First-principles data

orthorhombic Cu3NiS5 (Cmcm, #63); r2SCAN+rVV10; magnetization M 0.00 μB/atom
monoclinic GeV3OS4 (P2, #3); r2SCAN+rVV10; enthalpy of formation -1.12 eV per atom
Zr2WB4N (R-3m); r²SCAN; modulus of rigidity 198 GPa; modulus of elasticity 482 GPa
TaCo (Pm-3m); r²SCAN; site magnetic moment (max.) 1.69 μ_B; magnetic polarization J 0.74 T; abs((N_↑ − N_↓)/(N_↑ + N_↓)) at EF 32 %; energy of the lowest non-ferromagnetic order relative to the ferromagnetic state 47.7 meV per magnetic atom